Simulation summary

According to DFT (PBE), ordered In₀.₂₅Ga₀.₇₅P₀.₇₅As₀.₁₂₅Sb₀.₁₂₅ (Cm) has a ΔH_f of -0.29 eV/atom. According to DFT (PBE), GaAlNAs (P3m1) (remark: doubtful: it includes the strain energy of another functional's geometry) has a ΔH_f of -0.27 eV/atom. At the DFT (PBEsol) level, ordered BaZr₀.₅Ti₀.₅O₃ (P4/mmm) shows a ΔH_f of -3.27 eV/atom. At the DFT (PBEsol) level, ordered ScTa₀.₅Nb₀.₅N₂ (P6̄m2) (remark: doubtful: it includes the strain energy of another functional's geometry) shows a ΔH_f of -2.09 eV/atom. According to MACE-MPA-0 (machine-learned potential), ordered Mg₀.₄Zn₀.₆O (R3m) has a ΔH_f of -2.04 eV/atom. According to DFT (PBEsol), Zr6CoGa2 (P-62m) has a ΔH_f of -0.45 eV/atom. At the SCAN level, W₂MoSi₆ (C222) (remark: doubtful: it includes the strain energy of another functional's geometry) shows a ΔH_f of -0.28 eV/atom. According to DFT (PBEsol), Mo₃CP₂ (R32) has a ΔH_f of -0.40 eV/atom. At the DFT (PBE) level, Co2PBr (P-6m2) shows a ΔH_f of -0.13 eV/atom. At the DFT (PBEsol) level, MgZn₂O₃ (P31m) shows a ΔH_f of -1.90 eV/atom. At the DFT (PBEsol) level, L10 NiCu shows a ΔH_f of 0.05 eV/atom. At the PET-OMAD-S (machine-learned potential) level, NaAg₃Li₄S₄ (P4̄3m) shows a ΔH_f of -0.80 eV/atom. According to DFT-LDA, AsSbSeTe₂ (R3m) (remark: doubtful: it includes the strain energy of another functional's geometry) has a ΔH_f of -0.11 eV/atom. According to RPBE, ordered Ga₂Se₁.₅S₁.₅ (P1) (remark: doubtful: it includes the strain energy of another functional's geometry) has a ΔH_f of -0.56 eV/atom. According to PBE+D3(BJ), ordered AgCl₀.₆I₀.₂Br₀.₂ (Imm2) (remark: doubtful: it includes the strain energy of another functional's geometry) has a ΔH_f of -0.44 eV/atom. According to PET-OMAD-S+D3(BJ) (machine-learned potential), GaNbS2Se2 (Pm) has a ΔH_f of -0.67 eV/atom.